Formula & Space group & Theory & Elastic stiffness constant C11 [GPa] & Elastic stiffness constant C12 [GPa] & Elastic stiffness constant C13 [GPa] & Elastic stiffness constant C33 [GPa] & Elastic stiffness constant C44 [GPa] \\
\hline
YGaGe2 & P4/mmm & SevenNet-0 (machine-learned potential) & 57.49 & 62.98 & 61.71 & 75.92 & 20.83 \\